DFT results

germanium [Fd-3m], interstitial lithium atom at a 90° Shockley partial dislocation, Burgers vector 1/6⟨112⟩, line along ⟨110⟩, glide plane (111), core structure: glide set, with the double-period reconstruction, one defect per 16.1 Å of line | DFT (r2SCAN) | nearest-neighbor distance of Li at the dislocation core, charge state +1 2.65 Å | net atomic charge of Li at the dislocation core from Löwdin population analysis, charge state +1 0.75 e | distance from the dislocation core center to the most stable site, q = +1 1.6 Å | excess Voronoi volume of its most stable site in the clean dislocation core, for charge state +1 3.5 %